First-principles data

According to PBEsol ΔSCF on r2SCAN+rVV10 geometries, a surface Al atom (bonded to 3 O, and to F of the adsorbate; 0.4 Å above the adsorbate-free surface's top heavy atom) beside intact adsorbed SiF4 on clean α-Al$_{2}$O$_{3}$(0001) surface (at a coverage of 0.73/nm²) (remark: its lab check passed, but had no case like this; partly dissociated, with a bond stretched by over 18%; its calibration, in a metal, may not carry over; a bond of the surface opens) has an Al 2p3/2 core-electron binding energy (CEBE) from the adsorbate-free substrate's vacuum level on a scale anchored to one measured line of 79.32 eV.